NaAsSe3 in C2/m / PET-OMat-S (machine-learned potential) (remark: doubtful: it relaxed to a cell whose proportions differ from the given one's by over 8%) / shear modulus (Hill average): 4.96 GPa / Young's modulus (Hill average): 13.22 GPa / Poisson's ratio (Hill average): 0.334 / longitudinal speed of sound in a polycrystal: 2.285 km/s / transverse speed of sound in a polycrystal: 1.142 km/s / elastic Debye temperature: 123.8 K
MnScAlS2Se2 in P1, #1 / PBEsol / shear modulus (Hill average): 9.82 GPa / Young's modulus (Hill average): 26.51 GPa / highest zone-centre vibration of the computed cell: 410.9 cm⁻¹ / largest spin moment on one atom: 4.075 μB / Poisson's ratio (Hill average): 0.350 / longitudinal speed of sound in a polycrystal: 3.543 km/s
AuGaTe2 in P1 / PBEsol / shear modulus (Hill average): 13.25 GPa / Young's modulus (Hill average): 33.48 GPa / Poisson's ratio (Hill average): 0.263 / longitudinal speed of sound in a polycrystal: 2.303 km/s / transverse speed of sound in a polycrystal: 1.306 km/s / elastic Debye temperature: 142.6 K
intermetallic Sc2NiZn in Fm-3m, #225 / PET-OMat-S (machine-learned potential) / shear modulus (Hill average): 30.38 GPa / Young's modulus (Hill average): 81.59 GPa / elastic constant C11: 117.9 GPa / elastic constant C12: 70.70 GPa / elastic constant C44: 35.98 GPa / Poisson's ratio (Hill average): 0.343